Relaxed structures from a DFT study of interstitial C near the interface of SiO2 on 4H-SiC(11-20)

They can include metastable forms and reference structures, such as a clean host or a free molecule. Learned potentials proposed many of the starting structures, and made any amorphous part.

A periodic cell (C81H4O57Si106, charge +1, net moment 1 μB), relaxed in r2SCAN:
248
Lattice="10.6618 0 0 0 10.0772 0 0.455 0.5969 26.1351" pbc="T T T"
C 8.116 2.102 0.539
C 2.861 2.07 0.611
C 6.444 9.517 0.625
Si 2.906 0.161 0.698
Si 8.144 0.199 0.741
C 0.942 4.514 0.732
Si 4.584 5.185 0.716
C 4.558 7.07 0.654
C 10.074 7.267 0.683
Si 6.35 7.624 0.662
Si 1.086 2.629 0.811
Si 6.342 2.727 0.782
C 6.351 4.597 0.806
Si 9.938 5.37 0.763
C 1.141 9.657 0.849
Si 1.167 7.765 0.854
Si 9.029 2.749 2.145
Si 5.497 0.155 2.194
Si 3.724 2.688 2.222
C 3.695 4.571 2.24
C 7.287 7.121 2.215
Si 9.063 7.793 2.221
C 3.742 9.617 2.242
Si 0.156 0.197 2.312
C 5.482 2.047 2.269
C 0.135 2.073 2.256
C 9.05 4.642 2.254
Si 1.922 5.19 2.275
Si 7.264 5.237 2.304
C 1.975 7.085 2.331
Si 3.742 7.717 2.255
C 9.049 9.675 2.252
C 8.157 2.104 3.724
C 6.394 9.627 3.745
Si 2.834 0.177 3.781
Si 8.156 0.208 3.785
C 2.812 2.071 3.751
Si 1.038 2.707 3.81
Si 6.373 2.697 3.797
C 1.036 4.587 3.806
C 6.369 4.586 3.809
Si 4.596 5.213 3.792
Si 9.925 5.232 3.807
C 4.627 7.108 3.777
C 9.931 7.131 3.768
Si 1.05 7.736 3.831
Si 6.4 7.743 3.773
C 1.056 9.625 3.808
Si 0.156 0.183 5.345
Si 5.489 0.179 5.306
C 0.148 2.077 5.326
C 5.484 2.073 5.321
Si 3.706 2.697 5.312
Si 9.035 2.711 5.305
C 3.705 4.586 5.32
C 9.037 4.597 5.328
Si 1.933 5.219 5.345
Si 7.26 5.222 5.343
C 1.94 7.113 5.345
C 7.271 7.117 5.312
Si 3.719 7.736 5.321
Si 9.041 7.749 5.321
C 3.715 9.625 5.311
C 9.039 9.64 5.315
C 2.813 2.075 6.842
C 8.144 2.081 6.841
C 4.602 7.113 6.848
C 6.372 9.628 6.844
Si 2.819 0.18 6.859
Si 8.147 0.186 6.859
Si 1.036 2.702 6.875
Si 6.367 2.7 6.869
C 1.04 4.59 6.871
C 6.37 4.589 6.869
Si 4.596 5.219 6.866
Si 9.927 5.225 6.87
C 9.931 7.12 6.853
Si 1.045 7.741 6.879
Si 6.376 7.741 6.855
C 1.041 9.63 6.87
C 5.474 2.076 8.4
C 10.804 2.079 8.41
Si 3.697 2.698 8.39
Si 9.028 2.704 8.397
C 3.704 4.587 8.396
C 9.036 4.592 8.396
Si 1.93 5.22 8.415
Si 7.26 5.222 8.408
C 1.933 7.116 8.404
C 7.265 7.116 8.386
Si 3.71 7.737 8.389
Si 9.039 7.743 8.398
C 3.702 9.625 8.39
C 9.03 9.632 8.392
Si 5.477 10.258 8.393
Si 10.806 10.262 8.411
C 2.8 2.07 9.912
C 8.133 2.078 9.93
C 1.041 4.589 9.949
C 6.372 4.588 9.942
Si 4.596 5.216 9.939
Si 9.928 5.222 9.935
C 4.603 7.109 9.908
C 9.933 7.117 9.928
Si 1.043 7.742 9.944
Si 6.377 7.74 9.926
C 1.026 9.634 9.945
C 6.359 9.63 9.929
Si 2.804 10.255 9.933
Si 8.135 10.26 9.933
Si 1.026 2.703 9.962
Si 6.357 2.7 9.951
Si 3.678 2.692 11.448
Si 3.712 7.725 11.44
C 5.454 2.079 11.49
C 10.783 2.092 11.519
Si 9.013 2.704 11.473
C 3.704 4.574 11.47
C 9.043 4.591 11.465
Si 1.938 5.222 11.491
Si 7.266 5.219 11.479
C 1.937 7.116 11.469
C 7.288 7.116 11.451
Si 9.058 7.747 11.472
C 3.687 9.615 11.467
C 9.016 9.634 11.466
Si 5.452 10.264 11.469
Si 10.791 10.27 11.49
C 2.743 2.047 12.924
C 4.654 7.048 12.908
C 8.091 2.059 13.001
C 6.384 4.582 13.032
Si 4.603 5.171 13.018
Si 9.954 5.243 12.986
C 9.957 7.125 13.016
Si 1.076 7.755 13.023
Si 6.389 7.75 12.963
C 1.004 9.631 13.023
C 6.311 9.641 13
Si 2.77 10.245 13.003
Si 8.09 10.239 13.001
Si 1.026 2.737 13.074
Si 6.338 2.7 13.052
C 1.085 4.633 13.061
Si 8.979 2.742 14.45
Si 3.854 7.691 14.403
Si 3.571 2.604 14.452
C 9.038 4.621 14.494
Si 7.286 5.309 14.515
C 2.074 7.217 14.541
C 7.263 7.169 14.51
Si 9.022 7.712 14.545
C 3.723 9.533 14.493
C 8.991 9.568 14.482
Si 10.7 10.229 14.525
C 10.724 2.047 14.594
C 5.36 2.052 14.579
C 3.725 4.509 14.6
Si 1.993 5.337 14.614
Si 5.451 10.234 14.593
H 8.499 9.947 15.386
H 2.87 2.089 15.643
O 4.749 7.266 15.739
O 0.962 5.065 15.843
O 3.063 9.486 15.822
O 6.197 9.473 15.847
O 5.467 2.705 15.895
O 6.427 5.019 15.879
Si 10.016 5.32 15.934
O 9.698 6.931 15.872
O 0.563 9.48 15.88
O 8.449 2.345 15.969
O 0.341 2.439 16.003
Si 4.979 4.296 16.003
Si 6.283 7.825 15.968
Si 1.783 8.418 15.968
Si 9.683 2.804 16.946
O 9.604 4.422 17.238
O 4.319 4.614 17.437
O 6.902 7.48 17.428
O 1.647 7.608 17.35
O 9.675 2.035 18.336
Si 1.682 7.751 18.95
Si 7.089 8.132 18.903
Si 4.515 4.229 18.983
O 8.534 8.878 18.978
O 5.779 9.071 19.128
O 4.102 2.699 19.236
O 3.267 7.945 19.265
O 6.075 4.348 19.366
O 0.577 8.871 19.366
O 3.551 10.355 19.649
O 1.327 6.418 19.813
Si 9.276 2.075 19.892
O 3.627 5.16 19.939
Si 4.34 8.989 19.857
Si 9.776 9.178 19.992
O 7.723 2.425 20.108
O 7.084 7.072 20.116
Si 3.287 1.73 20.207
O 1.722 2.117 20.166
O 9.662 0.634 20.472
Si 6.849 3.674 20.615
O 10.105 3.183 20.727
Si 2.378 5.682 20.809
Si 0.942 3.002 21.258
O 7.701 4.852 21.305
O 9.625 8.343 21.365
O 4.579 8.632 21.42
O 1.617 4.441 21.512
Si 7.043 6.305 21.53
O 5.805 3.21 21.738
O 3.689 1.779 21.778
O 2.929 6.633 22.009
O 5.521 6.26 22.098
Si 4.346 7.343 22.367
Si 4.982 2.186 22.639
O 0.98 2.226 22.709
O 7.893 7.003 22.707
Si 8.851 8.283 22.766
O 5.874 0.903 22.994
O 7.992 9.589 23.148
Si 7.175 0.667 23.916
O 8.087 2.016 23.928
O 4.403 7.869 23.901
O 9.928 8.028 23.948
O 4.537 2.884 24.023
Si 0.886 2.991 24.098
O 10.118 3.676 24.23
O 2.199 3.868 24.431
O 7.638 4.543 24.435
O 0.824 9.912 24.715
Si 8.638 3.264 24.79
Si 3.684 3.621 25.147
Si 10.224 8.881 25.256
Si 3.992 8.352 25.374
O 6.51 10.491 25.397
O 4.308 5.076 25.535
Si 7.782 5.794 25.495
O 7.455 7.418 25.466
O 3.944 9.989 25.546
C 1.314 0.648 25.632
O 0.84 2.07 25.56
O 9.225 10.113 25.57
H 6.031 2.886 25.746
O 9.392 5.669 25.671
O 2.458 7.84 25.67
H 1.93 5.511 26.003

A periodic cell (C81H4O57Si106), relaxed in r2SCAN:
248
Lattice="10.6618 0 0 0 10.0772 0 0.455 0.5969 26.1351" pbc="T T T"
C 8.152 2.095 0.506
Si 2.734 0.149 0.638
C 2.833 2.087 0.584
C 4.591 7.086 0.604
C 6.482 9.544 0.626
Si 8.219 0.178 0.715
Si 4.589 5.199 0.705
Si 1.032 2.611 0.768
Si 6.37 2.718 0.757
C 0.967 4.513 0.789
C 6.376 4.63 0.798
C 9.995 7.152 0.776
Si 6.353 7.68 0.76
Si 1.083 7.85 0.778
C 1.073 9.615 0.829
Si 9.97 5.293 0.862
Si 0.189 0.159 2.235
Si 5.474 0.171 2.174
C 5.488 2.064 2.248
Si 3.707 2.682 2.174
Si 9.05 2.707 2.161
C 3.708 4.576 2.229
Si 3.703 7.742 2.228
C 3.722 9.635 2.192
C 0.14 2.058 2.275
C 9.033 4.598 2.302
Si 1.928 5.205 2.271
Si 7.267 5.231 2.333
C 1.946 7.082 2.28
C 7.273 7.117 2.272
Si 9.057 7.779 2.294
C 9.047 9.655 2.267
Si 2.817 0.169 3.748
C 2.816 2.07 3.736
C 8.146 2.086 3.733
C 6.377 9.63 3.741
Si 8.15 0.195 3.78
Si 1.033 2.69 3.794
Si 6.368 2.689 3.788
C 1.041 4.579 3.813
C 6.359 4.58 3.818
Si 4.585 5.213 3.781
Si 9.933 5.214 3.829
C 4.602 7.111 3.764
C 9.934 7.115 3.807
Si 1.059 7.743 3.803
Si 6.37 7.749 3.798
C 1.042 9.626 3.823
Si 0.155 0.175 5.335
Si 5.477 0.177 5.296
C 0.145 2.071 5.333
C 5.477 2.069 5.319
Si 3.697 2.69 5.292
Si 9.034 2.697 5.303
C 3.701 4.581 5.318
C 9.031 4.586 5.345
Si 1.928 5.215 5.339
Si 7.255 5.216 5.346
C 1.932 7.107 5.341
C 7.261 7.113 5.326
Si 3.704 7.736 5.309
Si 9.038 7.744 5.334
C 3.705 9.623 5.302
C 9.031 9.631 5.323
Si 2.81 0.174 6.845
C 2.808 2.07 6.837
C 8.138 2.073 6.847
C 4.594 7.108 6.845
C 6.363 9.624 6.844
Si 8.14 0.178 6.855
Si 1.03 2.695 6.869
Si 6.361 2.693 6.861
C 1.036 4.583 6.876
C 6.364 4.582 6.873
Si 4.589 5.213 6.857
Si 9.923 5.216 6.874
C 9.925 7.112 6.867
Si 1.041 7.737 6.87
Si 6.368 7.736 6.857
C 1.034 9.624 6.878
C 5.469 2.069 8.4
C 10.799 2.072 8.414
Si 3.691 2.691 8.38
Si 9.024 2.696 8.395
C 3.7 4.58 8.395
C 9.031 4.584 8.403
Si 1.926 5.214 8.41
Si 7.256 5.214 8.405
C 1.929 7.109 8.404
C 7.26 7.109 8.391
Si 3.704 7.731 8.38
Si 9.035 7.736 8.4
C 3.696 9.619 8.387
C 9.024 9.624 8.396
Si 5.47 10.252 8.387
Si 10.802 10.255 8.408
C 2.796 2.063 9.911
C 8.128 2.07 9.934
Si 6.352 2.692 9.946
C 6.367 4.58 9.943
Si 4.592 5.208 9.932
Si 9.925 5.214 9.934
C 4.598 7.102 9.906
C 9.93 7.109 9.933
Si 1.04 7.735 9.939
Si 6.373 7.733 9.923
C 1.021 9.627 9.949
C 6.354 9.622 9.929
Si 2.799 10.247 9.926
Si 8.131 10.252 9.93
Si 1.022 2.695 9.958
C 1.038 4.582 9.951
Si 3.675 2.683 11.443
Si 3.709 7.717 11.434
C 5.451 2.07 11.491
C 10.78 2.085 11.522
Si 9.009 2.695 11.473
C 3.702 4.566 11.469
C 9.04 4.583 11.468
Si 1.936 5.214 11.486
Si 7.263 5.211 11.474
C 1.935 7.108 11.468
C 7.286 7.108 11.45
Si 9.056 7.739 11.47
C 3.684 9.607 11.466
C 9.013 9.626 11.468
Si 5.449 10.255 11.465
Si 10.789 10.262 11.488
C 2.74 2.038 12.923
C 4.653 7.039 12.905
C 8.089 2.05 13.006
Si 6.335 2.691 13.049
C 6.382 4.573 13.029
Si 4.601 5.162 13.011
Si 9.953 5.234 12.983
C 9.957 7.116 13.017
Si 1.075 7.747 13.018
Si 6.388 7.742 12.958
C 1.002 9.623 13.024
C 6.31 9.633 12.999
Si 2.768 10.236 12.999
Si 8.088 10.23 13
Si 1.023 2.728 13.072
C 1.085 4.625 13.06
Si 3.57 2.596 14.448
Si 3.855 7.682 14.399
Si 8.977 2.733 14.454
C 9.038 4.612 14.494
Si 7.287 5.3 14.508
C 2.075 7.208 14.537
C 7.263 7.16 14.504
Si 9.023 7.704 14.542
C 3.723 9.524 14.489
C 8.99 9.56 14.482
Si 10.7 10.22 14.524
C 5.359 2.041 14.577
C 10.723 2.039 14.597
C 3.726 4.5 14.596
Si 1.993 5.328 14.609
Si 5.45 10.223 14.59
H 8.498 9.938 15.387
H 2.871 2.084 15.642
O 4.75 7.257 15.735
O 0.962 5.057 15.839
O 3.061 9.477 15.817
O 6.197 9.461 15.845
O 5.468 2.696 15.893
O 6.432 5.009 15.872
Si 10.016 5.312 15.932
O 9.697 6.923 15.871
O 0.562 9.47 15.879
O 8.452 2.338 15.977
O 0.343 2.428 16.008
Si 4.983 4.288 15.996
Si 6.286 7.812 15.963
Si 1.783 8.408 15.961
Si 9.687 2.797 16.955
O 9.607 4.417 17.238
O 1.649 7.593 17.34
O 4.33 4.62 17.426
O 6.918 7.456 17.416
O 9.685 2.041 18.351
Si 1.682 7.783 18.937
Si 7.102 8.106 18.893
Si 4.511 4.279 18.984
O 8.542 8.856 18.974
O 5.801 9.05 19.1
O 3.251 8.032 19.24
O 3.967 2.808 19.286
O 0.563 8.898 19.315
O 6.079 4.311 19.353
O 3.683 10.426 19.633
O 1.339 6.461 19.814
Si 4.371 9.012 19.848
Si 9.291 2.081 19.913
O 3.698 5.319 19.89
Si 9.78 9.179 19.983
O 7.736 2.427 20.121
O 7.091 7.053 20.111
Si 3.274 1.742 20.248
O 1.682 1.993 20.243
O 9.641 0.624 20.479
Si 6.849 3.667 20.624
O 10.126 3.175 20.752
Si 2.411 5.71 20.779
Si 0.962 2.979 21.301
O 7.7 4.851 21.305
O 1.696 4.409 21.391
O 9.665 8.333 21.358
O 4.615 8.614 21.395
Si 7.045 6.303 21.537
O 5.798 3.215 21.739
O 3.696 1.783 21.808
O 2.937 6.636 22.006
O 5.53 6.257 22.111
O 1.745 9.409 22.107
Si 4.353 7.345 22.367
Si 4.984 2.2 22.67
O 7.896 7.023 22.702
O 1.03 2.309 22.78
Si 8.882 8.29 22.752
O 5.894 0.915 22.986
O 8.012 9.587 23.135
C 1.622 9.7 23.19
Si 7.191 0.671 23.911
O 8.105 2.012 23.926
O 4.404 7.891 23.886
O 4.551 2.897 24.044
O 10.059 3.78 23.994
O 9.925 8.004 23.976
Si 0.886 3.159 24.148
O 2.255 4.04 24.318
O 7.65 4.568 24.432
Si 8.698 3.283 24.738
Si 3.65 3.664 25.132
Si 3.945 8.387 25.354
O 6.534 10.438 25.38
O 4.349 5.094 25.522
Si 7.872 5.745 25.535
Si 9.53 8.374 25.486
O 3.904 10.014 25.501
O 0.76 2.482 25.607
O 7.841 7.547 25.592
O 2.429 7.838 25.64
O 9.281 9.972 25.57
H 6.054 2.9 25.72
O 9.467 5.579 25.707
H 1.905 5.537 26.042

A periodic cell (C81H4O57Si106, charge -1, net moment 1 μB), relaxed in r2SCAN:
248
Lattice="10.6618 0 0 0 10.0772 0 0.455 0.5969 26.1351" pbc="T T T"
C 8.092 2.071 0.542
Si 2.832 0.202 0.632
C 2.862 2.1 0.649
C 4.581 7.068 0.637
C 6.458 9.471 0.623
C 1.065 9.742 0.624
Si 8.158 0.185 0.688
Si 4.589 5.169 0.679
C 10.064 7.258 0.666
Si 6.38 7.584 0.664
Si 6.349 2.699 0.782
C 1.034 4.647 0.827
C 6.373 4.573 0.793
Si 9.994 5.369 0.764
Si 1.153 7.837 0.787
Si 1.079 2.784 0.895
Si 9.063 2.741 2.121
Si 5.487 0.161 2.163
Si 0.174 0.264 2.19
Si 3.729 2.703 2.215
C 3.724 4.6 2.248
C 7.306 7.109 2.227
Si 3.748 7.754 2.224
Si 9.08 7.805 2.192
C 3.72 9.646 2.197
C 9.058 9.691 2.221
C 5.486 2.054 2.288
C 9.072 4.644 2.251
Si 7.287 5.226 2.29
Si 1.965 5.282 2.292
C 1.981 7.172 2.314
C 0.167 2.131 2.367
Si 2.835 0.206 3.744
Si 8.168 0.226 3.746
C 8.169 2.118 3.729
C 6.398 9.639 3.73
C 2.829 2.1 3.773
Si 1.054 2.74 3.847
Si 6.389 2.705 3.789
C 1.066 4.632 3.825
C 6.388 4.596 3.812
Si 4.62 5.233 3.775
Si 9.948 5.25 3.791
C 4.636 7.132 3.765
C 9.948 7.154 3.759
Si 1.063 7.786 3.802
Si 6.412 7.755 3.754
C 1.054 9.667 3.754
Si 0.168 0.216 5.301
Si 5.5 0.198 5.281
C 5.499 2.091 5.329
Si 3.722 2.719 5.305
Si 9.05 2.729 5.293
C 3.724 4.612 5.323
C 9.055 4.617 5.328
Si 7.278 5.239 5.329
Si 1.95 5.254 5.342
C 1.952 7.148 5.338
C 7.284 7.136 5.309
Si 3.731 7.762 5.298
Si 9.056 7.77 5.297
C 3.722 9.649 5.295
C 9.049 9.662 5.299
C 0.162 2.107 5.367
Si 2.83 0.203 6.835
Si 8.16 0.206 6.836
C 2.827 2.098 6.849
C 8.158 2.101 6.846
C 4.614 7.135 6.842
C 9.943 7.142 6.847
Si 6.39 7.76 6.839
C 6.383 9.648 6.836
Si 1.05 2.725 6.883
Si 6.381 2.718 6.859
C 1.057 4.615 6.88
C 6.386 4.609 6.869
Si 4.611 5.24 6.854
Si 9.942 5.245 6.858
Si 1.059 7.767 6.86
C 1.051 9.654 6.851
Si 0.157 0.206 8.39
Si 5.489 0.2 8.377
C 0.154 2.099 8.424
C 5.488 2.095 8.403
Si 3.71 2.718 8.383
Si 9.041 2.722 8.391
C 3.719 4.607 8.397
C 9.05 4.611 8.396
Si 1.943 5.242 8.408
Si 7.274 5.24 8.397
C 1.945 7.139 8.4
C 7.277 7.135 8.383
Si 3.722 7.758 8.373
Si 9.052 7.762 8.382
C 3.712 9.646 8.381
C 9.042 9.651 8.384
C 2.813 2.089 9.914
C 8.145 2.096 9.935
Si 6.369 2.717 9.944
C 6.385 4.606 9.941
Si 4.608 5.234 9.931
Si 9.94 5.239 9.928
C 4.614 7.128 9.903
C 9.945 7.135 9.925
Si 1.055 7.761 9.932
Si 6.39 7.758 9.914
C 6.37 9.647 9.923
C 1.036 9.652 9.937
Si 2.816 10.273 9.919
Si 8.148 10.277 9.92
Si 1.038 2.72 9.961
C 1.054 4.608 9.951
Si 3.691 2.708 11.444
C 7.298 7.132 11.447
Si 3.723 7.741 11.429
C 5.468 2.095 11.491
C 10.794 2.108 11.522
Si 9.024 2.719 11.476
C 3.716 4.59 11.47
C 9.054 4.607 11.466
Si 1.948 5.238 11.485
Si 7.276 5.235 11.472
C 1.947 7.133 11.466
Si 9.069 7.763 11.463
C 3.698 9.632 11.463
C 9.026 9.65 11.462
Si 5.464 10.279 11.459
Si 10.802 10.286 11.479
C 2.754 2.062 12.922
C 4.663 7.062 12.901
C 8.106 2.074 13.016
C 6.394 4.597 13.03
Si 4.613 5.184 13.015
Si 9.962 5.255 12.985
C 9.965 7.138 13.014
Si 1.084 7.769 13.016
Si 6.398 7.764 12.955
C 1.012 9.645 13.017
C 6.321 9.656 12.995
Si 2.778 10.259 12.996
Si 8.101 10.254 12.997
Si 6.35 2.714 13.05
Si 1.036 2.75 13.07
C 1.095 4.647 13.058
Si 3.582 2.619 14.448
Si 3.856 7.706 14.39
Si 8.996 2.752 14.473
C 9.046 4.633 14.498
Si 7.291 5.321 14.515
C 2.08 7.229 14.534
C 7.269 7.181 14.505
Si 9.029 7.725 14.54
C 3.726 9.546 14.489
C 9.002 9.581 14.479
Si 10.714 10.24 14.523
C 5.37 2.064 14.575
C 10.745 2.062 14.597
C 3.736 4.522 14.6
Si 2.003 5.35 14.607
Si 5.456 10.246 14.585
H 8.51 9.959 15.384
H 2.888 2.099 15.641
O 4.747 7.275 15.722
O 0.971 5.084 15.834
O 3.07 9.489 15.82
O 6.201 9.481 15.837
O 5.481 2.714 15.892
O 6.429 5.03 15.876
Si 10.025 5.335 15.935
O 9.703 6.945 15.868
O 0.574 9.485 15.875
O 8.5 2.351 16.005
O 0.384 2.456 15.997
Si 4.982 4.304 16.018
Si 6.279 7.832 15.96
Si 1.791 8.416 15.977
Si 9.746 2.816 16.978
O 9.63 4.44 17.239
O 1.639 7.591 17.345
O 4.316 4.611 17.445
O 6.872 7.47 17.415
O 9.823 2.075 18.372
Si 7.024 8.101 18.908
Si 4.459 4.163 18.994
Si 1.654 7.686 18.962
O 8.483 8.808 18.987
O 5.723 9.059 19.107
O 4.01 2.634 19.155
O 3.231 7.921 19.259
O 6.014 4.255 19.385
O 0.518 8.778 19.36
O 3.503 10.323 19.734
O 1.309 6.338 19.798
Si 9.344 2.055 19.923
Si 4.299 8.957 19.881
O 7.781 2.432 19.978
O 3.572 5.08 19.96
Si 9.728 9.106 20.006
O 6.958 7.009 20.079
Si 3.228 1.726 20.231
O 1.672 2.106 20.221
O 9.63 0.567 20.432
Si 6.872 3.602 20.596
Si 2.317 5.589 20.849
O 10.101 3.083 20.888
O 7.676 4.831 21.253
O 9.56 8.276 21.373
O 4.581 8.543 21.412
Si 0.943 2.885 21.466
Si 6.947 6.244 21.503
O 1.575 4.378 21.58
O 3.697 1.881 21.762
O 5.939 3.04 21.754
O 2.868 6.605 21.998
O 5.428 6.143 22.069
Si 4.298 7.272 22.376
Si 4.987 2.144 22.676
O 7.742 7.001 22.666
O 1.107 1.992 22.78
Si 8.755 8.234 22.768
O 5.708 0.744 23.009
O 7.934 9.574 23.101
Si 7.036 0.567 23.915
O 4.4 7.828 23.892
O 7.778 1.981 23.992
O 10.047 3.136 23.981
O 9.764 7.894 23.969
O 4.653 2.898 24.052
Si 0.89 2.433 24.399
O 2.205 3.559 24.413
O 7.717 4.51 24.408
O 0.861 9.589 24.554
Si 8.64 3.142 24.731
Si 3.649 3.561 25.134
Si 10.21 8.816 25.201
C 1.197 0.656 25.259
Si 4.003 8.363 25.364
O 6.442 10.281 25.39
O 4.283 5.046 25.525
Si 7.866 5.724 25.497
O 7.517 7.355 25.498
O 3.922 9.997 25.514
O 9.244 10.091 25.517
O 9.484 5.564 25.663
O 2.5 7.807 25.689
H 6.014 2.837 25.776
O 0.485 2.842 25.985
H 2.009 5.574 26.06

A periodic cell (C81H4O57Si106, charge -2), relaxed in r2SCAN:
248
Lattice="10.6618 0 0 0 10.0772 0 0.455 0.5969 26.1351" pbc="T T T"
C 2.807 2.031 0.65
C 8.074 2.084 0.561
C 4.535 7.038 0.644
Si 6.346 7.565 0.647
C 6.458 9.455 0.598
Si 2.715 0.123 0.682
Si 8.161 0.195 0.709
Si 4.537 5.134 0.678
Si 9.95 5.372 0.745
C 10.05 7.237 0.703
Si 0.995 2.638 0.803
Si 6.322 2.684 0.789
C 0.953 4.533 0.781
C 6.326 4.556 0.795
Si 1.121 7.757 0.883
C 1.051 9.544 0.857
Si 9.031 2.715 2.133
Si 5.458 0.115 2.159
Si 0.148 0.164 2.242
Si 3.687 2.639 2.2
C 3.686 4.531 2.245
C 7.268 7.081 2.222
Si 3.712 7.695 2.243
Si 9.057 7.768 2.183
C 3.698 9.59 2.226
C 5.455 2.01 2.286
C 0.122 2.059 2.333
C 9.033 4.614 2.251
Si 1.914 5.173 2.273
Si 7.249 5.2 2.286
C 9.015 9.65 2.255
C 1.975 7.04 2.359
C 8.134 2.078 3.741
C 6.367 9.599 3.743
Si 2.801 0.146 3.759
Si 8.136 0.183 3.762
C 2.794 2.044 3.773
Si 1.013 2.676 3.819
Si 6.354 2.663 3.786
C 1.021 4.562 3.825
C 6.352 4.555 3.813
Si 4.58 5.184 3.769
Si 9.912 5.211 3.785
C 4.614 7.081 3.782
C 9.914 7.11 3.778
Si 1.037 7.722 3.815
Si 6.383 7.715 3.753
C 1.024 9.607 3.828
Si 0.139 0.163 5.332
Si 5.469 0.154 5.285
C 5.466 2.049 5.334
Si 3.687 2.672 5.298
Si 9.02 2.687 5.293
C 3.691 4.563 5.325
C 9.023 4.575 5.333
Si 1.916 5.201 5.332
Si 7.247 5.199 5.324
C 7.257 7.095 5.317
Si 3.703 7.714 5.304
Si 9.03 7.729 5.303
C 3.696 9.601 5.317
C 9.018 9.619 5.322
C 0.129 2.056 5.364
C 1.925 7.093 5.358
Si 2.802 0.16 6.844
Si 8.132 0.167 6.843
Si 4.582 5.199 6.85
Si 6.364 7.721 6.84
C 6.356 9.609 6.847
C 2.798 2.056 6.854
C 8.128 2.063 6.853
Si 1.02 2.684 6.874
Si 6.352 2.68 6.856
C 1.028 4.572 6.883
C 6.357 4.57 6.873
Si 9.914 5.207 6.854
C 4.589 7.094 6.854
C 9.918 7.103 6.861
Si 1.034 7.725 6.868
C 1.025 9.612 6.885
C 5.462 2.061 8.408
C 10.79 2.065 8.427
Si 3.684 2.682 8.381
Si 9.015 2.688 8.386
C 3.694 4.572 8.402
C 9.025 4.577 8.4
Si 1.919 5.206 8.405
Si 7.249 5.206 8.394
C 1.924 7.101 8.414
C 7.254 7.101 8.392
Si 3.7 7.722 8.378
Si 9.03 7.728 8.386
C 3.69 9.61 8.395
C 9.017 9.617 8.397
Si 5.465 10.242 8.38
Si 10.795 10.247 8.403
C 2.79 2.059 9.92
C 8.121 2.067 9.935
Si 6.346 2.688 9.942
C 6.363 4.577 9.945
Si 4.587 5.204 9.93
Si 9.919 5.21 9.924
C 4.595 7.098 9.914
C 9.925 7.106 9.933
Si 1.036 7.731 9.938
Si 6.37 7.728 9.918
C 6.349 9.618 9.931
Si 2.795 10.242 9.924
Si 8.126 10.248 9.923
Si 1.015 2.691 9.957
C 1.033 4.579 9.956
C 1.016 9.622 9.951
Si 3.669 2.684 11.443
Si 3.707 7.716 11.437
C 5.445 2.071 11.493
C 10.774 2.084 11.523
Si 9.003 2.695 11.464
C 3.699 4.567 11.475
C 9.037 4.584 11.466
Si 1.932 5.215 11.485
Si 7.258 5.212 11.471
C 1.932 7.108 11.476
C 7.282 7.109 11.457
Si 9.053 7.739 11.466
C 3.681 9.607 11.469
C 9.009 9.626 11.467
Si 5.445 10.255 11.461
Si 10.785 10.261 11.482
C 2.737 2.043 12.928
C 4.649 7.043 12.916
C 8.081 2.054 12.996
Si 6.329 2.697 13.045
C 6.379 4.58 13.032
Si 4.597 5.166 13.016
Si 9.95 5.239 12.979
C 9.954 7.121 13.018
Si 6.385 7.746 12.967
Si 1.075 7.75 13.023
C 1 9.626 13.021
C 6.306 9.637 12.999
Si 2.766 10.24 12.998
Si 8.084 10.233 12.995
Si 1.019 2.733 13.065
C 1.082 4.631 13.063
Si 8.972 2.742 14.434
Si 3.856 7.692 14.413
Si 3.566 2.607 14.452
C 9.035 4.621 14.487
Si 7.284 5.311 14.511
C 7.259 7.172 14.521
Si 9.02 7.708 14.543
C 3.72 9.534 14.489
C 8.987 9.565 14.479
Si 10.695 10.229 14.513
C 10.716 2.046 14.578
C 5.354 2.053 14.575
C 3.723 4.509 14.605
Si 1.99 5.337 14.615
C 2.074 7.22 14.551
Si 5.447 10.235 14.585
H 8.5 9.945 15.384
H 2.871 2.093 15.647
O 0.958 5.066 15.843
O 4.757 7.281 15.75
O 3.061 9.497 15.817
O 6.197 9.488 15.843
O 8.44 2.341 15.946
O 5.468 2.705 15.891
O 6.434 5.016 15.875
Si 10.011 5.312 15.932
O 9.696 6.925 15.87
O 0.561 9.492 15.869
O 0.333 2.442 15.981
Si 4.983 4.298 16.012
Si 6.292 7.842 15.997
Si 1.781 8.431 15.977
Si 9.674 2.788 16.935
O 9.592 4.408 17.224
O 4.35 4.646 17.439
O 1.64 7.653 17.367
O 6.921 7.537 17.458
O 9.659 1.987 18.292
Si 4.542 4.282 19.003
Si 1.696 7.862 18.972
Si 7.113 8.198 18.952
O 8.556 8.949 19.01
O 5.795 9.139 19.133
O 4.201 2.735 19.218
O 3.285 8.071 19.229
O 6.087 4.449 19.412
O 0.581 8.98 19.351
O 3.568 10.45 19.715
O 1.351 6.54 19.829
Si 9.298 2.154 19.865
O 3.605 5.217 19.896
Si 4.358 9.082 19.891
O 1.779 2.34 20.046
O 7.742 2.513 20.033
Si 9.795 9.265 20.048
Si 3.299 1.855 20.221
O 7.129 7.141 20.157
O 9.666 0.729 20.49
O 10.141 3.326 20.552
Si 6.875 3.727 20.642
Si 2.389 5.761 20.816
Si 0.943 3.119 21.222
O 7.741 4.902 21.307
O 9.681 8.433 21.408
O 4.627 8.669 21.42
O 1.584 4.571 21.493
Si 7.131 6.366 21.586
O 3.687 1.964 21.774
O 5.891 3.186 21.768
O 3.001 6.69 21.987
O 5.606 6.345 22.143
Si 4.396 7.402 22.4
O 0.958 2.232 22.512
Si 4.996 2.202 22.677
O 8.055 7.005 22.727
O 5.769 0.817 22.948
Si 8.951 8.341 22.86
O 7.94 9.571 23.117
O 1.941 9.949 23.48
Si 7.061 0.593 23.906
O 4.422 7.897 23.926
O 7.829 1.994 23.976
O 10.04 3.269 24.007
O 10.027 8.205 24.026
O 4.666 2.885 24.083
Si 0.83 2.406 24.185
C 1.083 10.407 24.206
O 2.196 3.464 24.34
O 7.658 4.499 24.417
Si 8.633 3.17 24.754
Si 3.604 3.498 25.141
Si 10.56 9.205 25.244
Si 3.939 8.374 25.391
O 6.441 10.314 25.372
O 4.217 4.997 25.539
Si 7.813 5.723 25.493
O 7.456 7.341 25.468
O 9.324 10.245 25.528
O 3.89 9.997 25.563
O 9.427 5.562 25.652
O 2.428 7.815 25.688
H 6.004 2.808 25.781
O 0.575 2.447 25.865
H 1.94 5.49 26.031
